First-principles data

At the r2SCAN+rVV10//rev-vdW-DF2 level, the elementary step NH2* + * → NH* + H* on Ru(0001) (remark: the same calculation in rev-vdW-DF2 missed its lab check) shows a forward activation barrier from the adsorbed reactant of 0.69 eV.